DFT results

Ni2Ge [P63/mmc], at 6 GPa; DFT (PBE); unit cell dimension a: 3.994 angstrom; lattice constant c: 5.027 angstrom; crystallographic density Dx: 9.088 g/cm^3; mean nearest-neighbour distance: 2.375 angstrom; average Ge-site bond length (11 nearest neighbors): 2.518 angstrom; vs observed: Ni2Ge (B8_1, P63/mmc) at ambient pressure: a = 3.934, c = 5.056 Å
InCl3, two-dimensional structure, at the lattice parameters of InBr3; rSCAN; calculated Eg^dir: 4.127 eV
rutile TiO2 [P42/mnm], ε_[001] = +2%, uniaxial; DFT (PBEsol); strain energy: 4.772 meV/atom; uniaxial stress σ (positive in tension): 7.306 GPa
ZrPtSe4 [P-3m1]; PBE+D3(BJ); ρ0λ along c: 105.9 10⁻¹⁶ Ω m²
ZnHgSiSe2S2 [P-4], -3% (110) biaxial strain; PBE+D3(BJ); CBM effective mass: 0.18 mₑ
In8Se5S3 [Cm]; PBE+D3(BJ); CBM effective mass: 0.10 mₑ
W3Sb7 [Im-3m]; DFT-LDA; average volume per atom: 22 Å^3/atom
Al2SeS [P63mc]; PBE+D3(BJ); lowest q = 0 optical phonon frequency ν_opt (minus sign if imaginary): 23.56 1/cm; average high-frequency dielectric constant: 6.358; long-wavelength refractive index n∞ averaged over polarisation directions: 2.521; linear birefringence (e-ray index minus o-ray index): -0.335
Ga2Sc2YN5 [Imm2]; r²SCAN+D3(BJ); CBM effective mass: 0.36 mₑ
ScTaN2 [P63/mmc], +3% shear strain between [0001] and [1-100]; DFT (PBE); density of states within about 0.2 eV of the Fermi energy: 0.018 states/eV per atom
Al2B4N3As3 [P3m1]; DFT-LDA; density of states within about 0.4 eV of the Fermi energy: 0.284 states/eV per atom
NbScN2O [Cmmm], under uniaxial strain of +2% in the [010] direction, other dimensions fixed; DFT (PBE); lowest q = 0 optical phonon frequency ν_opt (minus sign if imaginary): 72.92 1/cm; average high-frequency dielectric constant: 6.441; long-wavelength refractive index n∞ averaged over polarisation directions: 2.538